{"compound": "GaCdAgTe₂Se", "space_group": "Cc, #9", "system": "+3% biaxial strain in the (100) plane, other dimensions held", "method": "DFT (PBEsol)", "average of the two in-plane principal stresses (tension taken as positive) [GPa]": 2.998}
{"compound": "CoFe₂", "space_group": "P3̄m1, #164", "system": "-1.2% biaxial strain in the (0001) plane", "method": "r2SCAN meta-GGA", "average of the two in-plane principal stresses (tension taken as positive) [GPa]": -5.299}
{"compound": "Au5Sn", "space_group": "R32", "system": "+3% biaxial strain in the (0001) plane, other dimensions held", "method": "DFT (PBEsol)", "average of the two in-plane principal stresses (tension taken as positive) [GPa]": 7.575}
{"compound": "Ga₂Co₂Yb", "space_group": "I4/mmm, #139", "system": "-2% biaxial strain in the (001) plane", "method": "r2SCAN meta-GGA", "remark": "doubtful", "average of the two in-plane principal stresses (tension taken as positive) [GPa]": -2.229}